First-principles data

When the point defect B_N in hexagonal boron nitride (at the experimental lattice parameters, charge state 0) is calculated with DFT (r2SCAN) (remark: such values missed their lab check, which had only other elements), the initial-state B 1s binding-energy shift from the perfect crystal (one atom 0.0 Å from the defect's centre) is -3.38 eV, the initial-state B 1s binding-energy shift from the perfect crystal (mean over 3 atoms 1.6 Å from the defect's centre) is -1.56 eV, the initial-state B 1s binding-energy shift from the perfect crystal (mean over 3 atoms 2.9 Å from the defect's centre) is 0.15 eV, the initial-state B 1s binding-energy shift from the perfect crystal (one atom 3.0 Å from the defect's centre) is 0.13 eV and the initial-state B 1s binding-energy shift from the perfect crystal (mean over 4 atoms 3.9 Å from the defect's centre) is -0.20 eV.